Relaxed structures from a DFT study of interstitial O near the interface of Al2O3 on Al0.25Ga0.75N(0001)

They can include metastable forms and reference structures, such as a clean host or a free molecule. Learned potentials proposed many of the starting structures, and made any amorphous part.

A periodic cell (Al71Ga56H4N75O80), relaxed in r2SCAN:
286
Lattice="11.4785 0 0 -0.4415 11.47 0 -0.3357 -0.4538 23.5157" pbc="T T T"
N 3.491 0.888 0.026
N 5.577 3.179 0.045
N 2.527 3.999 0.127
N 10.948 4.793 0.121
N 7.843 5.495 0.072
N 0.797 10.092 0.07
N 0.354 1.682 0.201
N 8.72 2.399 0.157
N 4.71 6.29 0.208
N 6.922 8.595 0.192
N 6.534 0.166 0.322
N 1.734 7.081 0.281
N 10.04 7.844 0.331
N 3.951 9.332 0.263
N 9.11 10.923 0.333
Al 5.173 1.459 0.733
Ga 2.179 2.178 0.728
Ga 7.347 3.72 0.692
Ga 10.473 3.005 0.753
Ga 4.32 4.465 0.769
Ga 1.219 5.254 0.808
Ga 9.57 6 0.813
Ga 6.538 6.764 0.783
Al 3.487 7.575 0.846
Ga 2.564 10.624 0.763
Ga 10.952 11.34 0.809
Al 8.281 0.721 0.885
Ga 0.354 8.352 0.855
Ga 8.667 9.093 0.903
Al 5.667 9.838 0.866
N 5.169 1.392 2.678
N 2.15 2.167 2.704
N 10.513 2.967 2.707
N 7.396 3.724 2.692
N 4.313 4.488 2.73
N 6.52 6.797 2.739
N 3.395 7.559 2.734
N 2.549 10.668 2.725
N 8.237 0.682 2.764
N 1.237 5.302 2.76
N 9.61 6.012 2.767
N 0.392 8.305 2.796
N 8.723 9.09 2.82
N 5.659 9.893 2.752
N 10.945 11.37 2.753
Al 6.501 0.183 3.344
Al 3.441 0.931 3.339
Ga 5.636 3.192 3.322
Ga 2.545 3.973 3.343
Ga 3.867 9.364 3.347
Ga 0.363 1.696 3.356
Ga 8.733 2.474 3.357
Ga 10.948 4.743 3.379
Ga 7.829 5.5 3.357
Ga 4.749 6.282 3.351
Al 1.68 7.043 3.375
Ga 10.067 7.805 3.382
Ga 6.949 8.578 3.406
Ga 0.806 10.114 3.397
Ga 9.161 10.891 3.394
N 6.522 0.176 5.245
N 3.406 0.894 5.257
N 0.313 1.718 5.316
N 8.786 2.472 5.318
N 5.646 3.211 5.281
N 2.544 3.971 5.297
N 10.928 4.699 5.339
N 7.811 5.539 5.311
N 4.795 6.31 5.309
N 1.665 7.031 5.273
N 10.034 7.835 5.334
N 3.839 9.385 5.299
N 0.826 10.124 5.344
N 9.172 10.837 5.347
N 6.988 8.559 5.357
Ga 8.286 0.676 5.929
Ga 5.177 1.427 5.902
Ga 2.098 2.187 5.946
Ga 7.417 3.729 5.917
Ga 4.32 4.502 5.888
Ga 1.223 5.249 5.946
Ga 9.607 6.018 5.913
Al 6.531 6.801 5.904
Ga 3.43 7.579 5.91
Ga 0.348 8.323 5.934
Al 8.733 9.084 5.926
Ga 5.632 9.866 5.915
Al 2.552 10.629 5.925
Ga 11.389 -0.086 5.96
Al 10.506 2.953 5.951
N 4.273 4.49 7.83
N 6.538 6.801 7.791
N 8.752 9.098 7.821
N 2.572 10.604 7.827
N -0.054 -0.056 7.921
N 8.29 0.7 7.891
N 5.167 1.442 7.854
N 2.061 2.222 7.928
N 10.504 2.898 7.865
N 7.446 3.693 7.871
N 1.255 5.216 7.92
N 9.623 6.001 7.854
N 3.437 7.621 7.861
N 0.352 8.311 7.883
N 5.585 9.873 7.865
Ga 5.635 3.233 8.436
Ga 4.76 6.296 8.404
Ga 6.962 8.611 8.43
Ga 6.505 0.189 8.506
Ga 3.404 0.92 8.509
Al 0.335 1.68 8.547
Al 8.755 2.443 8.466
Al 2.576 3.965 8.478
Ga 10.913 4.716 8.508
Ga 7.846 5.519 8.463
Ga 1.687 7.042 8.492
Ga 10.054 7.785 8.484
Al 3.857 9.372 8.472
Ga 0.814 10.092 8.532
Ga 9.201 10.879 8.503
N 4.768 6.278 10.321
N 8.786 2.458 10.352
N 5.616 3.27 10.372
N 2.659 3.975 10.391
N 7.82 5.533 10.411
N 10.048 7.752 10.42
N 6.934 8.686 10.364
N 3.856 9.407 10.374
N 6.464 0.2 10.474
N 3.38 0.892 10.481
N 0.308 1.666 10.505
N 10.884 4.692 10.484
N 1.705 7.013 10.458
N 0.863 10.038 10.502
N 9.225 10.873 10.457
Ga 7.418 3.714 10.912
Ga 1.241 5.195 10.903
Ga 6.502 6.852 10.946
Ga 5.132 1.522 11.039
Al 10.466 2.925 11.05
Al 4.392 4.563 10.974
Ga 3.495 7.585 10.979
Ga 8.739 9.091 10.974
Al 5.6 9.895 10.983
Ga 8.288 0.677 11.069
Ga 2.091 2.226 11.057
Ga 0.336 8.232 11.087
Al 2.566 10.604 11.112
Ga -0.047 -0.211 11.202
Ga 9.547 6.01 11.178
H 8.322 0.68 12.603
O 4.765 4.783 12.723
O 1.193 4.976 12.738
O 6.574 7.308 12.717
O 5.351 9.865 12.723
O 7.363 3.381 12.752
O 3.847 7.444 12.789
O 9.019 8.938 12.801
O 4.751 2.085 12.856
O 10.416 2.98 12.876
O 0.135 7.764 12.912
O 2.631 10.858 12.911
O 1.87 2.398 12.989
O 8.987 6.086 13.005
O -0.17 10.66 13.034
Al 8.122 7.613 13.549
Al 5.726 3.439 13.613
Al 0.518 3.563 13.682
Al 5.306 8.245 13.698
Al 8.778 2.858 13.751
Al 3.972 5.989 13.829
Al 0.836 6.384 13.778
Al 4.204 10.695 13.815
Al 10.507 9.103 13.894
Al 3.346 2.28 13.984
Al 1.632 -0.082 14.118
O 8.669 1.288 14.621
O -0.363 5.372 14.611
O 2.389 6.179 14.68
O 6.956 8.543 14.748
O 5.514 0.394 14.807
O 4.143 3.672 14.834
Al 9.33 5.705 14.803
O 5.097 6.751 14.925
O 4.243 9.279 14.86
O 0.377 0.889 14.981
O 3.062 0.865 15.016
O 9.568 7.598 14.971
O 6.664 2.925 15.091
O 9.032 3.949 15.066
O 0.552 8.856 15.062
O 9.489 10.187 15.094
Al 10.141 0.447 15.254
Al 7.02 1.088 15.425
O 0.886 3.384 15.413
O 1.314 10.1 15.431
O 7.517 5.845 15.518
Al 8.007 9.535 15.825
Al 6.504 7.23 16.018
Al 7.497 4.14 16.191
Al 4.48 0.778 16.349
Al -0.115 4.755 16.343
Al 2.342 6.348 16.449
O 7.266 11.007 16.389
Al 0.551 1.939 16.543
Al 4.359 3.905 16.596
Al 4.015 9.036 16.556
O 10.314 1.259 16.788
O 9.739 5.708 16.821
O 2.544 8.069 16.824
O 0.732 6.14 16.94
Al 9.651 7.493 16.929
Al 1.004 9.05 16.881
O 6.14 1.333 17.025
O 7.986 8.174 16.979
O 3.829 2.308 17.134
O 5.939 4.444 17.246
O 5.313 7.961 17.224
O 3.267 5.126 17.318
O 3.93 10.674 17.29
O 10.786 8.818 17.36
O -0.218 3.405 17.544
O 8.49 3.704 17.671
Al 7.156 0.283 17.919
Al 9.607 2.378 17.947
O 1.508 1.308 17.971
O 1.582 9.787 18.444
O 8.476 1.104 18.644
Al 9.079 5.251 18.564
Al 3.276 2.247 18.812
O 9.72 7.116 18.883
Al 5.069 7.587 18.945
Al 10.262 9.211 19.036
Al 1.517 -0.08 19.114
Al 5.891 4.554 19.071
O 5.886 10.71 19.08
O 2.099 3.587 19.215
O 8.665 10.031 19.229
Al 4.066 10.574 19.213
O -0.637 10.925 19.226
Al 0.27 3.362 19.336
Al 2.924 5.22 19.257
O 4.649 5.926 19.323
O 3.756 8.732 19.303
O 1.689 6.558 19.398
O 3.392 0.54 19.472
O 10.547 2.063 19.481
O 4.786 3.197 19.538
O 10.644 4.84 19.495
Al 9.833 0.394 19.57
O 7.531 5.125 19.584
Al 1.959 8.355 19.576
Al -0.181 6.568 19.705
Al 7.088 9.614 19.732
O 6.498 8.012 19.81
O 0.117 8.417 19.992
O 1.582 -0.336 21.041
O 6.704 1.989 21.225
O 0.539 3.518 21.224
O 3.042 5.031 21.184
O 3.981 10.543 21.201
O 9.279 0.531 21.297
O 3.402 2.205 21.44
Al 5.219 2.851 21.425
O 5.791 4.676 21.425
O 2.05 8.59 21.382
O 8.927 3.763 21.478
Al 7.587 5.047 21.519
O 10.808 6.276 21.468
O 7.21 9.685 21.505
Al 3.179 0.382 21.562
O 8.013 6.843 21.613
O 4.823 7.558 21.612
O 10.001 9.198 21.619
Al 0.471 9.523 21.64
Al 10.586 4.456 21.721
Al 8.322 2.037 21.776
Al 2.231 3.551 21.761
Al 6.62 7.992 21.76
Al 4.465 5.812 21.854
Al 3.679 8.931 21.912
Al 9.624 7.456 22.018
Al 8.729 10.397 22.029
H 0.015 1.205 22.694
H 6.226 -0.306 22.811
H 1.364 6.65 22.776

A periodic cell (Al71Ga56H4N75O80, charge -2), relaxed in r2SCAN:
286
Lattice="11.4785 0 0 -0.4415 11.47 0 -0.3357 -0.4538 23.5157" pbc="T T T"
N 3.546 0.909 0.069
N 5.639 3.182 0.091
N 2.557 4.009 0.145
N 10.992 4.812 0.079
N 7.898 5.499 0.087
N 0.396 1.7 0.213
N 8.774 2.394 0.154
N 4.754 6.288 0.246
N 6.975 8.585 0.181
N 3.976 9.325 0.232
N 0.845 10.139 0.155
N 6.577 0.164 0.312
N 1.771 7.095 0.275
N 10.107 7.856 0.261
N 9.168 10.915 0.294
Ga 2.221 2.191 0.743
Ga 10.52 3.033 0.731
Ga 7.407 3.724 0.701
Al 5.226 1.466 0.755
Ga 4.355 4.462 0.779
Ga 1.248 5.268 0.792
Ga 9.63 6.019 0.777
Ga 6.586 6.763 0.786
Al 3.522 7.581 0.841
Ga 0.395 8.366 0.848
Al 5.699 9.827 0.826
Ga 2.635 10.641 0.784
Ga 10.981 11.375 0.835
Al 8.33 0.71 0.859
Ga 8.724 9.082 0.863
N 8.272 0.685 2.746
N 5.207 1.398 2.695
N 2.178 2.176 2.721
N 10.544 2.982 2.698
N 7.436 3.73 2.703
N 4.342 4.491 2.742
N 9.647 6.029 2.745
N 6.555 6.802 2.742
N 3.424 7.569 2.733
N 5.69 9.899 2.727
N 2.589 10.681 2.742
N 1.265 5.315 2.754
N 0.419 8.319 2.793
N 8.759 9.096 2.792
N 10.968 11.393 2.771
Al 6.535 0.185 3.336
Ga 5.672 3.202 3.328
Ga 2.57 3.986 3.346
Ga 4.779 6.289 3.344
Ga 3.903 9.371 3.343
Al 3.473 0.945 3.35
Ga 0.388 1.719 3.37
Ga 8.771 2.477 3.356
Ga 10.976 4.758 3.37
Ga 7.871 5.511 3.352
Al 1.707 7.054 3.368
Ga 10.095 7.814 3.377
Ga 6.982 8.588 3.385
Ga 0.836 10.13 3.39
Ga 9.186 10.895 3.389
N 6.545 0.187 5.239
N 3.425 0.912 5.266
N 0.328 1.737 5.33
N 8.81 2.481 5.324
N 5.666 3.222 5.286
N 2.558 3.982 5.297
N 10.945 4.709 5.327
N 7.836 5.552 5.307
N 4.815 6.32 5.301
N 1.682 7.044 5.262
N 10.044 7.844 5.327
N 7.002 8.571 5.339
N 3.86 9.401 5.29
N 0.842 10.144 5.336
N 9.186 10.849 5.339
Ga 8.303 0.688 5.94
Ga 5.198 1.437 5.91
Ga 7.436 3.743 5.919
Ga 4.333 4.514 5.89
Ga 1.234 5.261 5.944
Ga 9.632 6.021 5.922
Al 6.549 6.812 5.898
Ga 3.45 7.593 5.899
Ga 0.362 8.34 5.917
Al 8.741 9.098 5.917
Ga 5.649 9.878 5.914
Al 2.569 10.644 5.921
Ga -0.078 -0.071 5.963
Ga 2.114 2.203 5.964
Al 10.526 2.976 5.974
N 4.269 4.502 7.825
N 6.544 6.811 7.782
N 3.448 7.643 7.836
N 8.737 9.122 7.801
N 2.575 10.621 7.816
N -0.061 -0.041 7.92
N 8.294 0.718 7.902
N 5.173 1.454 7.86
N 2.06 2.236 7.944
N 10.517 2.93 7.894
N 7.449 3.71 7.867
N 1.259 5.233 7.9
N 9.647 5.996 7.858
N 0.346 8.333 7.85
N 5.585 9.893 7.858
Ga 5.634 3.252 8.443
Ga 4.756 6.311 8.402
Ga 6.954 8.624 8.431
Ga 6.506 0.2 8.527
Ga 3.407 0.93 8.523
Al 8.758 2.469 8.476
Al 2.566 3.994 8.497
Ga 7.864 5.535 8.473
Ga 1.687 7.061 8.462
Ga 10.041 7.804 8.451
Al 3.857 9.389 8.474
Ga 0.815 10.105 8.521
Ga 9.198 10.887 8.52
Al 0.328 1.687 8.573
Ga 10.956 4.748 8.588
N 4.738 6.291 10.309
N 9.998 7.784 10.349
N 8.778 2.493 10.352
N 5.602 3.293 10.367
N 2.634 4.002 10.391
N 7.843 5.558 10.405
N 1.694 7.063 10.372
N 6.894 8.693 10.354
N 3.84 9.433 10.368
N 6.455 0.208 10.497
N 3.369 0.901 10.492
N 0.284 1.654 10.53
N 0.855 10.048 10.473
N 9.198 10.873 10.479
N 10.957 4.727 10.601
Ga 7.405 3.756 10.918
Ga 6.479 6.844 10.921
Ga 2.072 2.255 11.022
Al 4.36 4.579 10.991
Ga 3.45 7.603 10.974
Ga 0.3 8.227 11.029
Ga 8.694 9.074 10.978
Al 5.573 9.893 11.012
Ga 8.281 0.707 11.069
Ga 5.121 1.547 11.057
Al 10.458 2.946 11.077
Ga 1.325 5.298 11.096
Al 2.54 10.61 11.13
Ga 9.593 6.068 11.245
Ga -0.507 11.193 11.245
H 8.307 0.756 12.605
O 7.283 3.387 12.736
O 4.665 4.786 12.726
O 6.458 7.248 12.686
O -0.141 7.495 12.664
O 5.29 9.818 12.747
O 4.718 2.102 12.849
O 1.843 5.524 12.835
O 3.699 7.493 12.787
O 8.886 8.828 12.788
O 1.86 2.49 12.928
O 10.302 2.87 12.881
O 2.564 10.827 12.948
O 8.873 5.988 12.995
O -0.164 10.359 13.002
Al 5.648 3.501 13.622
Al 7.979 7.509 13.561
Al 5.163 8.127 13.697
Al 8.634 2.783 13.758
Al 3.564 5.94 13.761
Al 10.447 8.829 13.836
Al 4.136 10.614 13.831
Al 0.334 2.656 13.867
Al 3.31 2.301 13.958
Al 0.809 6.577 13.973
Al 1.535 -0.259 14.203
O 0.111 0.972 14.375
O 8.587 1.22 14.67
O -0.366 5.404 14.661
O 6.789 8.453 14.739
O 5.382 0.361 14.804
Al 9.308 5.637 14.763
O 4.928 6.644 14.83
O 4.104 3.649 14.852
O 9.31 7.511 14.945
O 0.377 8.141 14.858
O 4.076 9.214 14.882
O 2.926 0.971 15.026
O 6.636 2.867 15.048
O 8.996 3.881 15.042
O 2.292 6.216 15.039
O 9.406 10.086 15.047
Al 10.09 0.34 15.165
Al 6.915 1.018 15.416
O 0.831 3.226 15.461
O 7.386 5.756 15.486
Al 7.901 9.43 15.775
O 0.968 10.557 15.803
Al 6.296 7.109 15.949
Al 7.46 4.078 16.168
Al 4.355 0.775 16.347
Al -0.179 4.713 16.323
Al 0.715 8.966 16.33
O 7.133 10.906 16.332
Al 4.285 3.929 16.598
Al 3.823 9.012 16.583
O 10.468 1.15 16.692
Al 0.61 1.947 16.738
O 9.651 5.61 16.752
Al 2.185 6.368 16.759
Al 9.46 7.399 16.931
O 6.062 1.291 17.014
O 7.821 8.116 16.988
O 2.265 8.168 16.99
O 3.767 2.327 17.179
O 5.904 4.388 17.236
O 5.118 7.86 17.194
O 10.645 8.748 17.21
O 0.596 5.951 17.342
O 3.863 10.663 17.284
O 3.25 5.123 17.436
O -0.264 3.35 17.559
O 8.46 3.587 17.644
Al 7.048 0.181 17.877
Al 9.6 2.262 17.864
O 1.479 1.424 18.203
O 8.492 0.941 18.489
Al 9.075 5.139 18.554
O 9.641 6.931 18.785
Al 3.348 2.298 18.896
Al 5.102 7.532 18.943
Al 10.337 9.214 18.897
Al 5.929 4.507 19.042
O 1.975 10.006 18.954
O 5.827 10.616 19.069
O 8.72 9.955 19.236
Al 3.809 10.485 19.206
O -0.574 10.892 19.194
Al 1.55 -0.006 19.287
Al 0.292 3.237 19.349
O 2.141 3.592 19.335
Al -0.081 6.45 19.338
O 10.487 1.984 19.436
Al 3.017 5.193 19.351
O 4.746 5.869 19.379
O 1.848 6.519 19.436
Al 9.826 0.305 19.518
O 10.65 4.714 19.519
O 3.812 8.59 19.452
O 3.459 0.676 19.61
O 4.838 3.199 19.59
O 7.552 5.025 19.593
O 0.146 8.254 19.613
Al 1.958 8.333 19.561
Al 7.096 9.574 19.69
O 6.543 7.955 19.799
O 1.537 -0.16 21.202
O 0.55 3.402 21.246
O 3.924 10.519 21.229
O 9.296 0.491 21.257
O 6.747 1.972 21.251
O 3.097 5.027 21.258
O 10.914 6.259 21.352
O 1.943 8.6 21.411
Al 5.277 2.859 21.477
O 8.967 3.741 21.488
O 5.849 4.659 21.512
Al 7.639 5.025 21.52
O 7.298 9.632 21.474
Al 3.241 0.436 21.591
O 3.486 2.255 21.551
Al 10.638 4.473 21.619
O 8.097 6.819 21.594
O 10.18 9.203 21.575
O 4.874 7.535 21.66
Al 6.679 7.957 21.736
Al 8.376 2.019 21.768
Al 2.253 3.546 21.764
Al 3.65 8.881 21.84
Al 0.539 9.669 21.777
Al 4.529 5.799 21.894
Al 9.755 7.423 21.917
Al 8.817 10.352 21.982
H 0.084 1.214 22.707
H 6.249 -0.29 22.8
H 1.382 6.67 22.769

A periodic cell (Al71Ga56H4N75O80), relaxed in HSE06:
286
Lattice="11.4785 0 0 -0.4415 11.47 0 -0.3357 -0.4538 23.5157" pbc="T T T"
N 3.481 0.882 0.015
N 5.567 3.177 0.043
N 2.525 3.997 0.123
N 10.942 4.79 0.125
N 7.832 5.492 0.073
N 0.798 10.084 0.064
N 0.35 1.68 0.206
N 8.714 2.396 0.163
N 4.702 6.287 0.209
N 6.911 8.592 0.193
N 3.936 9.323 0.247
N 6.526 0.162 0.323
N 1.726 7.078 0.288
N 10.029 7.842 0.342
N 9.108 10.921 0.335
Al 5.163 1.455 0.728
Ga 2.176 2.176 0.726
Ga 7.338 3.716 0.693
Ga 10.468 3.002 0.76
Ga 4.313 4.461 0.773
Ga 1.215 5.251 0.81
Ga 9.561 5.996 0.815
Ga 6.53 6.763 0.785
Ga 2.559 10.62 0.759
Ga 10.952 11.335 0.809
Al 8.274 0.716 0.887
Al 3.478 7.572 0.851
Ga 0.347 8.35 0.859
Ga 8.656 9.095 0.907
Al 5.652 9.834 0.861
N 5.161 1.394 2.673
N 2.145 2.17 2.701
N 10.507 2.969 2.711
N 7.388 3.726 2.691
N 4.307 4.49 2.73
N 6.513 6.798 2.739
N 3.391 7.561 2.737
N 5.649 9.891 2.748
N 2.544 10.668 2.721
N 8.232 0.682 2.764
N 1.232 5.302 2.761
N 9.602 6.012 2.768
N 0.385 8.307 2.799
N 8.715 9.091 2.822
N 10.942 11.37 2.752
Al 6.493 0.183 3.338
Al 3.434 0.931 3.337
Ga 5.629 3.193 3.323
Ga 2.541 3.976 3.347
Ga 3.859 9.367 3.349
Ga 0.358 1.698 3.356
Ga 8.726 2.476 3.355
Ga 10.942 4.747 3.383
Ga 7.822 5.503 3.361
Ga 4.744 6.284 3.355
Al 1.674 7.045 3.377
Ga 10.059 7.806 3.385
Ga 6.943 8.579 3.407
Ga 0.802 10.116 3.399
Ga 9.156 10.89 3.395
N 6.516 0.181 5.239
N 3.399 0.9 5.254
N 0.309 1.725 5.313
N 8.779 2.479 5.313
N 5.639 3.216 5.281
N 2.54 3.98 5.298
N 10.924 4.71 5.341
N 7.806 5.547 5.313
N 4.79 6.317 5.312
N 1.662 7.038 5.275
N 10.03 7.84 5.335
N 3.835 9.39 5.299
N 0.821 10.13 5.343
N 9.169 10.841 5.346
N 6.983 8.564 5.357
Ga 8.281 0.683 5.921
Ga 5.171 1.431 5.899
Ga 2.093 2.197 5.946
Al 10.501 2.962 5.946
Ga 7.411 3.736 5.916
Ga 4.315 4.509 5.893
Ga 9.601 6.028 5.923
Al 6.526 6.808 5.91
Ga 3.425 7.585 5.916
Ga 0.344 8.33 5.935
Al 8.731 9.088 5.93
Ga 5.628 9.871 5.912
Al 2.547 10.635 5.924
Ga 11.387 -0.077 5.961
Ga 1.22 5.257 5.951
N 5.159 1.449 7.849
N 4.27 4.501 7.835
N 6.534 6.812 7.798
N 8.752 9.103 7.826
N 2.567 10.614 7.824
N -0.056 -0.043 7.917
N 8.284 0.712 7.879
N 2.059 2.239 7.923
N 10.5 2.913 7.856
N 7.438 3.705 7.867
N 1.252 5.235 7.923
N 9.619 6.015 7.864
N 3.435 7.629 7.868
N 0.348 8.321 7.882
N 5.586 9.881 7.859
Ga 5.629 3.239 8.434
Ga 4.76 6.305 8.415
Ga 6.961 8.623 8.438
Ga 6.502 0.198 8.496
Ga 3.394 0.93 8.507
Al 0.332 1.699 8.538
Al 8.75 2.456 8.455
Al 2.569 3.983 8.486
Ga 10.914 4.726 8.508
Ga 7.841 5.527 8.466
Ga 1.68 7.061 8.507
Ga 10.059 7.798 8.502
Al 3.858 9.386 8.466
Ga 0.809 10.099 8.533
Ga 9.195 10.893 8.491
N 8.781 2.478 10.337
N 4.775 6.285 10.336
N 5.611 3.271 10.37
N 2.652 4.002 10.398
N 7.811 5.541 10.414
N 10.064 7.764 10.448
N 6.94 8.705 10.374
N 3.859 9.427 10.363
N 9.218 10.894 10.436
N 6.466 0.213 10.457
N 3.365 0.905 10.476
N 0.308 1.696 10.486
N 10.887 4.708 10.477
N 1.702 7.049 10.475
N 0.851 10.051 10.497
Ga 7.41 3.72 10.918
Ga 1.24 5.233 10.929
Ga 8.287 0.697 11.049
Ga 5.125 1.515 11.017
Al 10.462 2.943 11.037
Al 4.394 4.562 10.974
Ga 6.51 6.874 10.964
Ga 3.502 7.611 10.966
Ga 8.753 9.117 10.986
Al 5.597 9.919 10.987
Ga 2.085 2.25 11.065
Al 2.553 10.612 11.102
Ga -0.054 -0.164 11.162
Ga 9.544 6.012 11.163
Ga 0.342 8.258 11.15
H 8.324 0.718 12.59
O 4.787 4.743 12.737
O 1.143 5.092 12.749
O 6.611 7.358 12.734
O 5.339 9.93 12.729
O 4.75 2.006 12.842
O 7.353 3.356 12.753
O 3.924 7.498 12.763
O 9.08 8.982 12.808
O 10.407 2.986 12.859
O 2.596 10.796 12.897
O 1.885 2.481 12.983
O 8.985 6.103 12.987
O 0.22 7.906 13.048
O -0.235 10.779 12.972
Al 8.179 7.666 13.55
Al 5.713 3.357 13.627
Al 0.5 3.643 13.652
Al 4.067 6.037 13.743
Al 5.341 8.325 13.698
Al 8.776 2.842 13.751
Al 4.165 10.757 13.833
Al 0.822 6.457 13.943
Al 10.607 9.254 13.893
Al 3.329 2.17 13.969
Al 1.159 11.166 14.186
O -0.398 5.249 14.543
O 8.715 1.272 14.624
O 2.517 6.081 14.595
O 5.571 0.396 14.825
Al 9.308 5.693 14.762
O 6.959 8.574 14.757
O 4.189 3.496 14.851
O 5.106 6.773 14.942
O 4.253 9.323 14.871
O 3.128 0.686 14.974
O 9.491 7.567 14.962
O 0.462 0.784 15.084
O 6.717 2.9 15.089
O 9.036 3.94 15.077
O 0.752 9.666 15.082
O 9.493 10.191 15.099
Al 10.191 0.443 15.266
Al 7.074 1.076 15.439
O 0.836 3.32 15.387
O 7.534 5.829 15.592
O 0.509 7.184 15.784
Al 8.025 9.54 15.83
Al 6.534 7.245 16.017
Al 7.504 4.118 16.207
Al -0.192 4.626 16.246
Al 2.635 6.356 16.313
Al 4.542 0.747 16.354
O 7.301 11.008 16.414
Al 0.578 1.905 16.559
Al 4.387 3.808 16.594
Al 4.076 9.057 16.569
O 0.897 6.087 16.659
Al 0.951 8.905 16.654
O 10.325 1.305 16.779
O 9.861 5.701 16.819
O 2.634 8.056 16.769
Al 9.632 7.478 16.868
O 6.181 1.335 17.038
O 7.982 8.177 16.982
O 3.829 2.234 17.146
O 5.341 7.954 17.237
O 5.944 4.377 17.257
O 3.286 5.063 17.285
O 10.743 8.8 17.31
O 3.985 10.671 17.317
O -0.162 3.423 17.564
O 8.533 3.727 17.674
Al 7.183 0.279 17.935
O 1.531 1.312 17.999
Al 9.623 2.385 17.965
O 1.528 9.728 18.293
Al 9.095 5.258 18.579
O 8.501 1.109 18.654
Al 3.251 2.211 18.818
O 9.706 7.072 18.869
Al 5.066 7.587 18.953
Al 10.287 9.242 18.966
Al 1.54 -0.142 19.051
Al 5.881 4.538 19.076
O 5.919 10.707 19.101
O 2.104 3.584 19.221
Al 2.919 5.212 19.25
O 8.689 10.028 19.242
Al 4.104 10.565 19.233
O -0.627 10.941 19.185
O 4.634 5.921 19.292
O 1.632 6.543 19.283
O 3.741 8.734 19.279
Al 0.282 3.365 19.357
O 3.394 0.497 19.469
O 10.561 2.069 19.487
O 4.772 3.186 19.541
O 10.649 4.835 19.523
Al 1.927 8.359 19.488
Al 9.852 0.399 19.582
O 7.525 5.109 19.586
Al -0.221 6.579 19.738
Al 7.115 9.599 19.74
O 6.489 8.013 19.822
O 0.093 8.421 19.961
O 1.592 -0.39 21.002
O 6.704 2 21.229
O 0.541 3.523 21.233
O 3.024 5.047 21.171
O 3.982 10.52 21.201
O 9.286 0.53 21.303
O 2.037 8.546 21.323
O 3.388 2.189 21.425
Al 5.211 2.844 21.424
O 5.775 4.675 21.417
Al 3.168 0.357 21.545
O 8.923 3.76 21.487
Al 7.577 5.039 21.521
O 10.795 6.283 21.485
O 7.229 9.669 21.509
O 8.003 6.837 21.617
O 4.813 7.546 21.601
O 10.013 9.19 21.642
Al 0.471 9.495 21.627
Al 10.58 4.455 21.727
Al 8.318 2.035 21.785
Al 2.234 3.55 21.756
Al 6.612 7.988 21.766
Al 4.454 5.807 21.861
Al 3.652 8.905 21.891
Al 9.607 7.459 22.035
Al 8.741 10.392 22.032
H 0.005 1.206 22.703
H 6.219 -0.314 22.815
H 1.361 6.651 22.785
